Simulation summary

## CsKZnS2O6 (space group R3m)
SevenNet-0 (machine-learned potential) results
polycrystalline shear modulus in the Voigt-Reuss-Hill approximation: 18.01 GPa
Young's modulus (Voigt–Reuss–Hill average): 46.57 GPa
maximum phonon frequency at Γ (simulation cell): 911.3 cm^-1
Poisson's ratio (Hill): 0.293
longitudinal wave speed cL in a polycrystal: 4.051 km/s
polycrystalline transverse sound velocity: 2.193 km/s

## TaSi5C6 (space group P3m1, #156)
GFN1-xTB (tight binding) results
polycrystalline shear modulus in the Voigt-Reuss-Hill approximation: 101.6 GPa
Young's modulus (Voigt–Reuss–Hill average): 258.3 GPa
C11: 350.0 GPa
C12: 122.7 GPa
C13: 88.67 GPa
C33: 390.1 GPa

## PbGeSi6C6Sn2 (space group Pm, #6)
PET-OMAD-S (machine-learned potential) results
polycrystalline shear modulus in the Voigt-Reuss-Hill approximation: 46.65 GPa
Young's modulus (Voigt–Reuss–Hill average): 120.7 GPa
maximum phonon frequency at Γ (simulation cell): 867.0 cm^-1
Poisson's ratio (Hill): 0.294
longitudinal wave speed cL in a polycrystal: 5.493 km/s
polycrystalline transverse sound velocity: 2.969 km/s

## Ti7Nb3Si6 (space group P-62m, #189)
SevenNet-0 (machine-learned potential) results
polycrystalline shear modulus in the Voigt-Reuss-Hill approximation: 53.41 GPa
Young's modulus (Voigt–Reuss–Hill average): 142.9 GPa
C11: 257.7 GPa
C12: 126.9 GPa
C13: 95.74 GPa
C33: 190.9 GPa